Computed values

crystal & symmetry & theory & result \\
\hline
Y$_2$PdAu$_3$Ga$_4$ & P$\bar{4}$m2, No. 115 & r2SCAN & hyperbolic window width 0.00 eV; average interband ε₂ between 800 and 2500 nm 30 \\
ZrNbO4F & P2221 & r2SCAN & average atomic basin volume of zirconium from Bader analysis 10.1 Å³; average atomic basin volume of niobium from Bader analysis 9.4 Å³; average atomic basin volume of oxygen from Bader analysis 14.7 Å³; average atomic basin volume of fluorine from Bader analysis 14.9 Å³ \\
Cs$_3$Mg$_2$PuBr$_9$ & P$\bar{3}$m1, No. 164 & r2SCAN+U & average atomic basin volume of cesium from Bader analysis 40.1 Å³; average atomic basin volume of magnesium from Bader analysis 6.1 Å³; average atomic basin volume of plutonium from Bader analysis 24.1 Å³; average atomic basin volume of bromine from Bader analysis 40.0 Å³ \\
RbHSO$_4$ & P2$_1$/c, No. 14 & r2SCAN & average atomic basin volume of rubidium from Bader analysis 26.4 Å³; average atomic basin volume of hydrogen from Bader analysis 1.3 Å³; average atomic basin volume of sulfur from Bader analysis 3.7 Å³; average atomic basin volume of oxygen from Bader analysis 17.6 Å³ \\
Tl$_2$Ba$_2$O$_5$ & Pnma, No. 62 & r2SCAN & effective hole mass parallel to b 0.53 m_0; hole effective mass along a 0.70 m_0; effective mass of holes in the c direction 0.72 m_0 \\
Co4ZnGa5 & P4/mmm & r2SCAN & Ga 4p PDOS per atom integrated over occupied states 2.4; Ga 4p-band center vs. E$_F$ (occupied states) -4.71 eV \\
Ba$_4$SrAl$_6$ & P$\bar{6}$m2, No. 187 & r2SCAN & stiffness coefficient c$_{11}$ 52.7 GPa; stiffness coefficient c$_{12}$ 9.7 GPa; stiffness coefficient c$_{13}$ 20.6 GPa; stiffness coefficient c$_{33}$ 58.8 GPa; stiffness coefficient c$_{44}$ 13.4 GPa \\
CrMn2AsN & I-42m & r2SCAN & Cr 3d PDOS per atom integrated over occupied states 4.8; Cr 3d-band center vs. E$_F$ (occupied states) -2.49 eV; Mn 3d PDOS per atom integrated over occupied states 5.5; Mn 3d-band center vs. E$_F$ (occupied states) -3.46 eV; As 4s PDOS per atom integrated over occupied states 1.7; As 4s-band center vs. E$_F$ (occupied states) -11.91 eV \\